Computed values

[rev-vdW-DF2] amorphous HfO2 surface with 6.7 OH groups per nm², band of the symmetric C-H stretch of CH3 bonded to Si (3 modes per cell) at the reacting site after the step O-H* + SiMe3(NMe2) → O-SiMe3* + HNMe2, cell covering 1.2 square nanometres (remark: one small patch, and a learned potential made the glass; the product may have lower forms): mean length of the stretching bonds = 1.104 Å
[HSE06 on r2SCAN geometries] amorphous In-Zn oxide (In:Zn = 1:3), Zn atom (bonded to 4 O; 3.91 Å from the defect) at interstitial H (charge -1; as H on metal; nearest metals Zn at 1.6 Å, Zn at 1.7 Å, Zn at 2.0 Å, Zn at 2.6 Å and Zn at 3.4 Å) (remark: such values missed their lab check; a learned potential made the glass; usually not the lowest form at this charge): quadrupole coupling C_Q of ⁶⁷Zn = 15.1 MHz
[PBEsol] HfN (Fm-3m), random distribution of Ru on the Hf sublattice, c = 2.9/100 per lattice site, or 6% relative to Hf sites only (remark: many defects may have changed form on relaxing): shortest distance from Ru to the nearest Ru = 2.61 Å, shortest distance from Ru to the nearest Hf = 2.57 Å, shortest distance from Ru to the nearest N = 1.97 Å, shortest distance from Hf to the nearest Hf = 3.03 Å, shortest distance from Hf to the nearest N = 2.06 Å, shortest distance from N to the nearest N = 2.87 Å
[r2SCAN on HSE06 geometries] β-Ga2O3 (C2/m), Li on Ga's site next to Ti on Ga's site, charge 0, spin 1/2, on the Ga site with 4 O at a mean 1.84 Å and the Ga site with 6 O at a mean 2.00 Å, about C1 symmetry, nucleus: O with 3 Ga at 1.85 to 2.00 Å, 2.51 Å from the atom with the most spin: quadrupole coupling eQVzz/h of ¹⁷O = 2.74 MHz, net spin on the atom (in its Voronoi cell) = 0.161 electrons
[rev-vdW-DF2//r2SCAN+rVV10] clean rutile TiO2(110) surface, ligand transfer O* + PCl3 → O-PCl2* + Cl*, which hands Cl to a top Ti atom (originally bonded to 5 O), simulation cell with a 1.15 nm² cross-section parallel to the surface (remark: not checked against measurements; a higher saddle may lie on the way; a lower path may exist; a spin crossing wasn't calculated; its electronic state is in doubt; other bonds change too; sensitive to the slab's thickness; the saddle covers only a later part of the step; the surface has already gained unpaired spins): activation barrier (from the adsorbed state) = 0.03 eV, overall barrier (largest rise from any state to a later one) = 0.03 eV
[HSE06 ΔSCF on r2SCAN geometries] a-InGaZnO (In:Ga:Zn = 2:1:2), O atom (neighbours Ga at 1.82 Å (which has 4 O), Zn at 2.02 Å (3 O), In at 2.31 Å (6 O), In at 2.42 Å (6 O); 3.15 Å from the defect) at an O vacancy holding one H (charge +1; as H on metal; the missing O was bonded to 3 In and 1 Zn; nearest metals In at 1.8 Å, Zn at 2.0 Å, In at 2.2 Å, Ga at 3.5 Å and Zn at 3.7 Å) (remark: not checked against measurements; a learned potential made the glass; includes a lasting rearrangement of the glass; without the cell's charged background, about 0.2 eV higher per unit of positive charge): core-level O 1s binding-energy shift (relative to its element's mean in the defect-free film) = 0.24 eV
[binary-encounter-Bethe (BEB) theory on G0W0 levels//ωB97X-D3(BJ)] gaseous Ir(MeCp)(CO), name: carbonyl(methylcyclopentadienyl)iridium (remark: not checked against measurements; a ground state's spin is unsure): total electron-impact ionization cross section at 50 eV = 24.1 Å², total electron-impact ionization cross section at 70 eV = 25.3 Å², total electron-impact ionization cross section at 100 eV = 24.6 Å², total electron-impact ionization cross section at 200 eV = 19.6 Å², total electron-impact ionization cross section at 500 eV = 11.6 Å², total electron-impact ionization cross section at 1000 eV = 7.03 Å²
[optB86b-vdW on r2SCAN geometries] NbB2 (P6/mmm), tin diffusion via vacancies, substitutional on the Nb site, paired with V_Nb (remark: the same calculation in r2SCAN missed its lab check): activation energy of diffusion at a fixed vacancy concentration = 4.47 eV
[HSE06] BN (F-43m), Si on B's site next to interstitial H, charge +1, spin 1/2, about C3v symmetry, nucleus: N with 3 B at 1.56 to 1.59 Å and 1 Si at 1.70 Å, 1.97 Å from the atom with the most spin, mean of 3 alike (remark: this charge is never the stable one): isotropic ¹⁴N hyperfine coupling a = 14.8 MHz, axial ¹⁴N hyperfine coupling b (A∥ = a + 2b) = 3.44 MHz, quadrupole coupling eQVzz/h of ¹⁴N = -0.59 MHz, field-gradient asymmetry η = 0.12, net spin on the atom (in its Voronoi cell) = 0.054 electrons, net s spin on the atom (in its PAW sphere) = 0.005 electrons
[r2SCAN+rVV10] Ge(100)(2×1) with two Br atoms per dimer (one on each Ge), etch step (*Ge)GeBr3 + HCl(g) → *GeH + GeBr3Cl(g) (HCl breaking the last Ge-Ge back bond; once the site has reacted with 2 Br2), computational cell spanning 1.28 nm² in the surface plane (remark: this method missed its lab check on barriers; a barrierless path may exist; a higher saddle may lie on the way; includes the strain of a crowded layer; other bonds change too; the saddle covers only a later part of the step): activation barrier (from the start of the path) = 0.83 eV, transition-state energy (relative to the separated reactants) = -0.32 eV
[ωB97M-V/C-PCM//B3LYP-D4] the aqueous cleavage of the Si-Si bond of SiH3-SiH3 (a cluster model of silicon) by F⁻, no further explicit waters, etchant at 1 mol/L, associative path (remark: this method missed its lab check; rough, as its top isn't a saddle; with so few waters the barrier may be far off): Gibbs energy barrier at 25 °C (largest rise from the reactants or any minimum reached first) = 35.9 kJ/mol, log10 of the Eyring rate per bond in s⁻¹ (25 °C, 1 mol/L of etchant) = 6.5
[RPBE//rev-vdW-DF2] elementary step HCOOH(ad) → COOH(ad) + H(ad) on acac-modified Ru(0001) (ligand density 2.5 nm⁻²), 1.59 nm² cell, acac: acetylacetonate (remark: the saddle is mainly another motion than the bond's breaking; the reactant is unbound in this method, so this means little; the top lies below the separated reactants or products): activation barrier from the adsorbed reactant = -0.04 eV